First-principles data

H-terminated Si(100)-(2×1) with one H per dimer atom, reaction Si-H* + SiMe3(NHSiMe3) → Si-NHSiMe3* + SiHMe3 (ligand's swap with surface hydrogen), computational cell spanning 1.18 nm^2
functional: rev-vdW-DF2//r2SCAN+rVV10
remark: not checked against measurements
barrier height ΔE‡ referenced to the adsorbed reactant state: 1.83 eV
E(TS) − E(separated reactants): 1.30 eV
transition-state energy relative to the adsorbed products: 1.79 eV
overall barrier height including desorption, max(E<sub>j</sub> − E<sub>i</sub>) over all states i and later states j: 1.83 eV

one F atom on defective freestanding ML 1H-MoS<sub>2</sub> (single S vacancy in the top plane)
functional: HSE06-D3(BJ) on r2SCAN+rVV10 geometries
remark: r2SCAN+rVV10 missed the one such barrier measured; bonds of the sheet break open; the atom probably desorbs more easily than it passes; partly strain, at r2SCAN+rVV10's lattice constant
barrier to pass through the sheet from where it lands, from above: 6.01 eV
E<sub>b</sub> (from below, from the landing site): 3.72 eV

one Nb atom on a substrate-free GaSe single layer with an isolated Se vacancy in the uppermost Se plane, adsorption site on approach from below
functional: r2SCAN+rVV10
q<sub>Bader</sub>(Nb): 0.81 e
Nb magnetic moment (Hirshfeld): 3.18 μ_B
spin moment of the whole cell (N↑ − N↓): 5 μ_B
shortest Nb–Se distance d<sub>min</sub>: 2.58 angstrom
shortest Nb–Ga distance d<sub>min</sub>: 2.84 angstrom

amorphous InGaZnO_x (In/Ga/Zn molar ratio 2/3/1), O atom (bonded to 2 In and 1 Ga; 2.55 Å from the defect) at an O vacancy holding one H (charge +1; as H on metal; the missing O was bonded to 1 In, 2 Ga and 1 Zn; nearest metals Ga at 2.0 Å, Zn at 2.1 Å, In at 2.3 Å, Ga at 2.4 Å and Ga at 3.4 Å)
functional: LAK on r2SCAN geometries
remark: such values missed their lab check; a learned potential made the glass; includes a lasting rearrangement of the glass
¹⁷O quadrupole coupling C_Q (eQV_zz/h): 4.26 MHz

(V_O + F) near the interface of amorphous SiO<sub>2</sub> with overlying monoclinic HfO<sub>2</sub>(001), m-HfO<sub>2</sub> side of interface 1, defect-interface separation 5.9 Å
functional: r²SCAN
remark: one site in one model; not checked against measurements
energy required to remove the F atom to a free neutral atom at fixed defect charge +1: 7.30 eV
energy required to remove the F atom to a free neutral atom at fixed defect charge 0: 6.04 eV
energy required to remove the F atom to a free neutral atom at fixed defect charge -1: 5.89 eV
binding energy (positive if bound) relative to a free F atom (Fermi level at the VBM of monoclinic HfO2): 4.50 eV
binding energy (positive if bound) relative to a free F atom (Fermi level at mid-gap of monoclinic HfO2): 6.79 eV
binding energy (positive if bound) relative to a free F atom (Fermi level at the CBM of monoclinic HfO2): 6.03 eV

(110) surface of germanium with every outermost atom terminated by a single hydrogen atom, etch step (*Ge)(*GeH)2Ge• + C2F6(g) → (*Ge)(*GeH)2GeF + CF3(CF2)(g) (the dangling bond taking F from C2F6), lateral cell size: 1.36 nm²
functional: HSE06-D3(BJ)//r2SCAN+rVV10 with a ωB97M-V cluster correction
remark: not checked against measurements
reactant adsorption energy (negative if bound): -0.17 eV
E(separated products) − E(separated reactants): 0.57 eV
E(adsorbed products) − E(separated reactants): 0.34 eV
energy required to desorb the volatile reaction product: 0.23 eV

amorphous In-Ga oxide (In:Ga = 1:5), O atom (neighbours Ga at 1.88 Å (which has 4 O), Ga at 1.92 Å (5 O), Ga at 1.92 Å (5 O)), defect-free, quenched sample 4, 1 eV broadening, energy scale calibrated to ZnO's measured peak
functional: r2SCAN with a full core hole
remark: such values missed their lab check; a learned potential made the glass
O K-edge onset energy (σ = 0.25 Mb): 532.87 eV
O K-edge absorption centroid position in the 528–548 eV window: 538.96 eV
O K-edge XAS peak position (1st of 3 peaks): 534.5 eV
energy position of oxygen K-edge XANES peak 2 of 3: 537.6 eV
O K-edge XANES peak position (peak 3 of 3): 541.2 eV

amorphous Al<sub>2</sub>O<sub>3</sub> layer on beta-Ga<sub>2</sub>O<sub>3</sub>(-201), Ga atom (bonded to 5 O at 1.90 to 2.08 Å; 2.1 Å from the defect's centre; 7.0 Å into the β-Ga2O3 from the other interface) at an O vacancy (charge 0; 6.0 Å into the β-Ga2O3 from the interface) in a stack
functional: r2SCAN ΔSCF on HSE06 geometries
remark: atoms' shifts narrowly missed their lab check; one small model of the interface; the glass has partly ordered
Ga 2p binding-energy shift (ΔE<sub>B</sub>) with respect to the average line in the β-Ga<sub>2</sub>O<sub>3</sub> without the defect: -0.03 eV

pristine Ru(0001), N atom (in C8H24N4Ta; bonded to 2 C and Ta, and to Ru of the surface; N-C 1.46 to 1.47 Å, N-Ta 2.08 Å, N-surface Ru 2.25 Å) of reacted Ta(NMe2)5 (split into C8H24N4Ta (on Ru) and C2H6N (on Ru)), adsorbed at an areal density of 0.99/nm²
functional: r2SCAN ΔSCF on r2SCAN+rVV10 geometries
remark: not checked against measurements; other products may be lower
core-level N 1s binding-energy shift (relative to N bonded to 2 C and Ta in gaseous Ta(NMe2)5, a mean over 5 such atoms, after adding the adsorbate-free surface's work function): 1.10 eV
initial-state part of the N 1s shift (relative to N bonded to 2 C and Ta in gaseous Ta(NMe2)5, a mean over 5 such atoms, after adding the adsorbate-free surface's work function): 3.25 eV
final-state (screening) part of the N 1s shift (relative to N bonded to 2 C and Ta in gaseous Ta(NMe2)5, a mean over 5 such atoms, after adding the adsorbate-free surface's work function): -2.15 eV

wurtzite-phase Al<sub>0.67</sub>Sc<sub>0.33</sub>N (0001) layer between two grounded Ta-terminated TaN (111) contacts, 8 cation planes thick, ordered alloy with zigzag chains of the rarer cation, rock-salt TaN strained to fit the film, abrupt single-domain model, polarized from bottom to top, with one N vacancy in the outermost layer at the bottom interface, one per 55 Å², neutral cell, planes counted from the interface that the polarization points away from
functional: r2SCAN+rVV10
remark: not checked against measurements; the electrode is strained by up to 5.4%; an electrode reconstructed
avg. cation Bader charge, cation plane no. 1: 2.00 e
avg. cation Bader charge, cation plane no. 2: 2.23 e
avg. cation Bader charge, cation plane no. 3: 2.23 e
avg. cation Bader charge, cation plane no. 4: 2.23 e
avg. cation Bader charge, cation plane no. 5: 2.23 e
avg. cation Bader charge, cation plane no. 6: 2.23 e

pristine Ta(110), ordered monolayer of the carboxylic acid C13H23F3O2 (R-COOH → RCOO* + ½ H2, R = 12,12,12-trifluorododecyl), packing density 3.72 molecules/nm², 2 per supercell
functional: rev-vdW-DF2
remark: not checked against measurements
substrate work function before coating: 5.06 eV

rutile GeO<sub>2</sub> (space group P4<sub>2</sub>/mnm), Fe at the Ge position (Fe<sub>Ge</sub>), overall spin moment 2 μB when the defect charge is 0, 3 μB when it is -1, metastable arrangement when it is -1
functional: HISS
remark: a lower electronic state was found; such values missed their lab check
E<sub>rel</sub> (q = 0, from the q = -1 geometry): 1.15 eV
Huang–Rhys factor on the q = 0 potential energy surface, starting from the q = -1 structure: 16
effective harmonic phonon energy of the q = 0 potential energy curve in the 0/-1 configuration coordinate diagram: 65 meV
E<sub>rel</sub> (q = -1, from the q = 0 geometry): 1.26 eV
Huang–Rhys factor on the q = -1 potential energy surface, starting from the q = 0 structure: 18
effective harmonic phonon energy of the q = -1 potential energy curve in the 0/-1 configuration coordinate diagram: 67 meV